First-principles data

r²SCAN predicts that Rh at the Hf position in m-hafnium oxide (net spin 1 μB at charge -4 and 0 μB at charge -5) (remark: one charge is never the lowest (negative U)) has a mass-weighted lattice relaxation ΔQ between the -4 and -5 charge states of 4.92 amu^½ Å and a largest single-atom relaxation between charge states -4 and -5 of 0.37 Å.